Computed values

1. amorphous InGaZnO4, H atom (neighbours Zn at 1.72 Å (which has 4 O), Ga at 1.74 Å (4 O); nearest O at 2.67 and 2.70 Å) at an O vacancy holding one H (charge -1; as H on metal; the missing O was bonded to 2 Ga and 1 Zn; nearest metals Ga at 1.9 Å, Zn at 2.1 Å, Ga at 2.7 Å, Ga at 3.1 Å and Zn at 3.4 Å): LAK on r2SCAN geometries (remark: such values missed their lab check, which had only other elements; a learned potential made the glass; it may ionize in a larger cell; metals trap two of the electrons, and in HSE06 such forms are almost never as stable as charge +1) quadrupole coupling C_Q of ²H 0.081 MHz, field-gradient asymmetry η 0.04